Calculated properties

We ran r2SCAN+U on wolframite-type nickel(II) molybdate in P2/c and found that its hole eff. mass (8° from ab-plane normal) is 2.8 mₑ, its hole effective mass at 8° from the a axis is 4.1 mₑ and its effective mass of holes in the b direction is 7.9 mₑ.